According to HSE06 hybrid DFT, the Li_Ga-P_N complex in GaN (charge -1, spin 1/2, about C3v symmetry, nucleus: Ga with 3 N at 1.93 to 1.95 Å and 1 P at 2.24 Å, 2.24 Å from the atom with the most spin, mean of 3 alike) (remark: the isotropic part lacks core polarization) has a ⁶⁹Ga principal hyperfine coupling constant (smallest in magnitude) of -11.3 MHz, an intermediate-magnitude principal value of the ⁶⁹Ga hyperfine tensor of -26.6 MHz and a principal value of A(⁶⁹Ga) with the greatest magnitude of -27.0 MHz.

According to HSE06 hybrid DFT, the Ti_Ga-O_i complex in beta-Ga2O3 (charge 0, spin 1/2, on the Ga site with 6 O at a mean 2.00 Å, about C1 symmetry, nucleus: Ga with 5 O at 1.85 to 2.01 Å, 2.01 Å from the atom with the most spin) (remark: this charge is never the stable one; the isotropic part lacks core polarization) has a ⁶⁹Ga principal hyperfine coupling constant (smallest in magnitude) of -94.6 MHz, an intermediate-magnitude principal value of the ⁶⁹Ga hyperfine tensor of -98.1 MHz and a principal value of A(⁶⁹Ga) with the greatest magnitude of -105 MHz.